First-principles data

At the DFT-LDA level, the (110) surface of Cs2HfCl4Br2 [C2/m] (12.7 Å film) (remark: doubtful: it includes the strain energy of another functional's geometry) shows a surface energy σ of 0.1 J m-2.
At the hybrid DFT (HSE06) level, the U2Pt2In(100) surface [P4/mbm, tetragonal] (3.8 Å thick) (remark: not the ground state) shows a net spin moment of 1.1 μ_B/atom.